First-principles data

- gaseous ReO2Cl, name: chlorodioxorhenium: ωB97M-V//ωB97X-D3(BJ) Re 5d share of the orbital emptied by vertical ionization 65 %, Re 6s share of the orbital emptied by vertical ionization 25 %, O 2p share of the orbital emptied by vertical ionization 9 %, root-mean-square radius of the orbital emptied by vertical ionization 1.3 Å
- gaseous ReOCl, name: chlorooxorhenium: ωB97M-V//ωB97X-D3(BJ) Re 5d share of the orbital emptied by vertical ionization 58 %, Re 6s share of the orbital emptied by vertical ionization 37 %, root-mean-square radius of the orbital emptied by vertical ionization 1.4 Å
- gaseous ReO2(OH), name: hydroxodioxorhenium: ωB97M-V//ωB97X-D3(BJ) Re 5d share of the orbital emptied by vertical ionization 62 %, Re 6s share of the orbital emptied by vertical ionization 29 %, O 2p share of the orbital emptied by vertical ionization 8 %, root-mean-square radius of the orbital emptied by vertical ionization 1.4 Å
- gaseous ReO2Cl2, name: dichlorodioxorhenium: ωB97M-V//ωB97X-D3(BJ) Re 5d share of the orbital emptied by vertical ionization 52 %, Cl 3p share of the orbital emptied by vertical ionization 28 %, O 2p share of the orbital emptied by vertical ionization 16 %, root-mean-square radius of the orbital emptied by vertical ionization 1.7 Å
- gaseous ReBr3, name: rhenium tribromide: ωB97M-V//ωB97X-D3(BJ) Re 5d share of the orbital emptied by vertical ionization 49 %, Br 4p share of the orbital emptied by vertical ionization 46 %, root-mean-square radius of the orbital emptied by vertical ionization 2.0 Å
- gaseous ReBr4, name: rhenium tetrabromide: ωB97M-V//ωB97X-D3(BJ) Re 5d share of the orbital emptied by vertical ionization 55 %, Br 4p share of the orbital emptied by vertical ionization 41 %, root-mean-square radius of the orbital emptied by vertical ionization 1.9 Å